First-principles data

| Formula | Space group | Functional | Result | measured |
|---|---|---|---|---|
| Heusler Ni<sub>2</sub>ZrGa | - | r²SCAN | density 8.30 g cm⁻³; decomposition energy (negative if stable) 66 meV/atom; atomization energy per atom 5.00 eV per atom; Fermi-level density of states 0.80 per eV per atom | - |
| SmAuBi<sub>2</sub> | P4/nmm, tetragonal | GGA-PBEsol | density 12.36 g cm⁻³; Fermi-level density of states 0.34 per eV per atom | - |
| TaRhGe | F-43m, cubic | r²SCAN+rVV10 | density 11.42 g cm⁻³; decomposition energy (negative if stable) -73 meV/atom; atomization energy per atom 6.68 eV per atom | - |
| Ag<sub>3</sub>TaS<sub>4</sub> | Pnma, orthorhombic | r²SCAN+rVV10 | density 5.90 g cm⁻³; decomposition energy (negative if stable) 18 meV/atom; atomization energy per atom 4.28 eV per atom | - |
| Co<sub>5</sub>Ge<sub>2</sub>B | I4/mcm, tetragonal | r²SCAN | density 8.77 g cm⁻³; decomposition energy (negative if stable) 79 meV/atom; atomization energy per atom 4.72 eV per atom; Fermi-level density of states 0.44 per eV per atom | - |
| MoO<sub>3</sub> | Cm, monoclinic | r²SCAN+rVV10 | density 3.80 g cm⁻³; decomposition energy (negative if stable) 120 meV/atom; atomization energy per atom 5.61 eV per atom | MoO3 (Pnma): density 4.7 g/cm³ (given as relative density); MoO3 (rhombic, Pnma): cohesive energy 5.5367 eV per atom (0 K) |
| KAuAl<sub>2</sub>Te<sub>4</sub> | I4<sub>1</sub>/acd, tetragonal | r²SCAN | density 4.82 g cm⁻³; decomposition energy (negative if stable) 77 meV/atom; atomization energy per atom 3.17 eV per atom | - |
| MgBe<sub>3</sub>Te<sub>4</sub> | Pmn2<sub>1</sub>, orthorhombic | r²SCAN+rVV10 | density 4.66 g cm⁻³; decomposition energy (negative if stable) 42 meV/atom; atomization energy per atom 3.48 eV per atom | - |
| YMg<sub>3</sub>Pd<sub>4</sub>GeSb<sub>3</sub> | P-43m, cubic | r²SCAN+rVV10 | density 6.81 g cm⁻³; decomposition energy (negative if stable) 68 meV/atom; atomization energy per atom 4.03 eV per atom; Fermi-level density of states 0.40 per eV per atom | - |
| Y2CrTaO7 | Imma | r²SCAN+U | density 6.55 g cm⁻³; decomposition energy (negative if stable) 49 meV/atom | - |
| PbSb2 | P4/nmm | r²SCAN+rVV10 | density 8.16 g cm⁻³; decomposition energy (negative if stable) 62 meV/atom; atomization energy per atom 2.86 eV per atom; Fermi-level density of states 0.43 per eV per atom | - |
| CsPr<sub>2</sub>LuRe<sub>2</sub>O<sub>12</sub> | R-3, rhombohedral | r²SCAN0 | density 5.71 g cm⁻³; decomposition energy (negative if stable) 63 meV/atom | - |
| Li<sub>2</sub>CrO<sub>3</sub> | C2/c, monoclinic | r²SCAN+U | density 3.19 g cm⁻³; decomposition energy (negative if stable) 3 meV/atom | - |
| Zn2In | P63/mmc | r²SCAN | density 7.21 g cm⁻³; decomposition energy (negative if stable) 78 meV/atom; atomization energy per atom 1.70 eV per atom; Fermi-level density of states 0.28 per eV per atom | - |
| AuHgCd | P3m1, trigonal | r²SCAN+rVV10 | density 13.81 g cm⁻³; decomposition energy (negative if stable) 143 meV/atom; atomization energy per atom 1.96 eV per atom; Fermi-level density of states 0.33 per eV per atom | - |
| RbBiO<sub>2</sub> | C2/c, monoclinic | r²SCAN | density 6.34 g cm⁻³; atomization energy per atom 3.64 eV per atom | - |
| ilmenite MgSnO<sub>3</sub> | - | r²SCAN | density 5.62 g cm⁻³; decomposition energy (negative if stable) 9 meV/atom; atomization energy per atom 5.01 eV per atom | - |
| AsSF | P2<sub>1</sub>2<sub>1</sub>2<sub>1</sub>, orthorhombic | r²SCAN+rVV10 | density 3.63 g cm⁻³; decomposition energy (negative if stable) 55 meV/atom; atomization energy per atom 3.40 eV per atom | - |
| ordered MgSe<sub>0.75</sub>S<sub>0.25</sub> | P-43m, cubic | r²SCAN | density 3.00 g cm⁻³; decomposition energy (negative if stable) 17 meV/atom; atomization energy per atom 3.68 eV per atom | - |
| HfAl<sub>4</sub>C<sub>4</sub> | P-3m1, trigonal | r²SCAN | density 5.28 g cm⁻³; decomposition energy (negative if stable) 15 meV/atom; atomization energy per atom 6.09 eV per atom | - |
| Hf<sub>2</sub>Ir<sub>5</sub>Be<sub>2</sub>In | P4/mbm, tetragonal | r²SCAN | density 16.57 g cm⁻³; decomposition energy (negative if stable) -5 meV/atom; atomization energy per atom 6.66 eV per atom; Fermi-level density of states 0.28 per eV per atom | - |
| beta-cristobalite SiO<sub>2</sub> | I-42d, tetragonal | r²SCAN | density 2.22 g cm⁻³; decomposition energy (negative if stable) 5 meV/atom | SiO2 (amorphous, fused quartz fiber): density 2.2 g/cm³ |
| CoFe<sub>2</sub>S<sub>3</sub> | Imm2, orthorhombic | r²SCAN | density 3.98 g cm⁻³; decomposition energy (negative if stable) 38 meV/atom; atomization energy per atom 4.32 eV per atom | - |
| ordered In<sub>0.75</sub>GaAl<sub>0.25</sub>Se<sub>3</sub>S<sub>2</sub> | P1, triclinic | r²SCAN+rVV10 | density 4.47 g cm⁻³; decomposition energy (negative if stable) 69 meV/atom; atomization energy per atom 3.39 eV per atom | - |